Simulation summary

A Sr-for-Hf substitution in monoclinic HfO2 (total spin moment of 1 μB in the +1 charge state and 0 μB in the 0 charge state, with a metastable structure in the 0 charge state) was studied in DD-r2SCAN + one-dimensional multiphonon theory with HSE06 coupling (remark: the host also self-traps holes; from an extrapolated curve; near or past the s-wave limit, so it only shows fast capture; such values missed their lab check badly, and real capture can be far faster), where its direct NMP hole capture cross section, 300 K, charge state 0 equals 6e-14 cm².